Calculations on lanthanum lutetium oxide (P3m1) (+2% strain applied along the [0001] axis) with PBEsol yield a unit cell dimension a of 3.731 Å, a lattice constant c of 5.990 Å, a ρ of 8.323 g/cm3, a ⟨dNN⟩ of 2.277 Å, a shortest bond length from Lu to its first coordination sphere of 2.162 Å and a largest Lu–ligand distance in the first coordination shell of 2.187 Å.
With PET-OMat-S (machine-learned potential), we obtain for Cr3SnO8 (Pmmm) a mean atomic volume of 11 Å3/atom.
Calculations on CsKPtF6 (F-43m) (+3% axial strain along [111] at fixed cross-section) with PBE yield a calculated band-gap energy of 2.7 eV.
With PBEsol, we obtain for wurtzite GaP (P63mc) an incompressibility of 84 GPa. Experimentally, GaP (zincblende, F-43m) has a bulk modulus of 88.7 GPa.